DFT results

1. TiAg (P4/nmm): DFT-LDA electronic density of states near the Fermi level (within about 0.2 eV) 0.542 states/eV per atom, average vF 4.319 10⁵ m/s
2. AsNbS4 (Cm, No. 8): r2SCAN+D3(BJ) electronic density of states near the Fermi level (within about 0.2 eV) 0.083 states/eV per atom
3. Fe5Rh4Ir intermetallic (P4/m, No. 83): SCAN electronic density of states near the Fermi level (within about 0.2 eV) 0.815 states/eV per atom, spin polarisation near the Fermi level -79.76 %, largest single-site spin moment (m_max) 3.411 μB
4. ReRu intermetallic (R-3m, No. 166): RPBE electronic density of states near the Fermi level (within about 0.2 eV) 0.982 states/eV per atom, average vF 5.681 10⁵ m/s
5. tungsten rhenium sulfide WRe2S6, sheet: DFT (PBEsol) electronic density of states near the Fermi level (within about 0.2 eV) 0.817 states/eV per atom
6. chromium iron silicide CrFe3Si4 (R3, No. 146): DFT (PBEsol) electronic density of states near the Fermi level (within about 0.2 eV) 0.756 states/eV per atom, spin polarisation near the Fermi level -9.74 %, largest single-site spin moment (m_max) 0.627 μB
7. TlGaBi2 intermetallic (P4/mmm, No. 123): r2SCAN meta-GGA electronic density of states near the Fermi level (within about 0.2 eV) 0.485 states/eV per atom
8. GeSi3C6 (R3m, No. 160), pressurized to 1.5 GPa: rev-vdW-DF2 (remark: doubtful) electronic density of states near the Fermi level (within about 0.2 eV) 0.175 states/eV per atom
9. hafnium titanium nitride HfTiN2 (R3m, No. 160): WC electronic density of states near the Fermi level (within about 0.2 eV) 0.383 states/eV per atom, average vF 4.803 10⁵ m/s
10. titanium aluminum nitride TiAlN2 (I-42d, No. 122), in the unit cell of InAlN2: DFT (PBEsol) electronic density of states near the Fermi level (within about 0.2 eV) 0.710 states/eV per atom
11. Pt2AgZn intermetallic (Pmmm, No. 47), (100) in-plane biaxial strain of +2%: WC electronic density of states near the Fermi level (within about 0.2 eV) 0.364 states/eV per atom, average vF 7.654 10⁵ m/s
12. ε-Cu3Sn (Pmmn): DFT (PBE) electronic density of states near the Fermi level (within about 0.2 eV) 0.272 states/eV per atom
13. scandium cadmium germanide ScCdGe (P63mc, No. 186), in the unit cell of ScAuGe: DFT (PBEsol) electronic density of states near the Fermi level (within about 0.2 eV) 0.533 states/eV per atom
14. Pd2GeSi (P21/m, No. 11): DFT (PBE) electronic density of states near the Fermi level (within about 0.2 eV) 0.289 states/eV per atom
15. GaSbSeTe2 (R3m, No. 160): r2SCAN+rVV10 electronic density of states near the Fermi level (within about 0.2 eV) 0.139 states/eV per atom
16. Mn2CoNi intermetallic (P4/mmm, No. 123), shear strain of +1.2% between the [100] and [001] directions: DFT (PBEsol) electronic density of states near the Fermi level (within about 0.2 eV) 0.860 states/eV per atom, average vF 2.555 10⁵ m/s, spin polarisation near the Fermi level 40.36 %, largest single-site spin moment (m_max) 3.173 μB, strain energy per atom 0.575 meV/atom, τ 1.363 GPa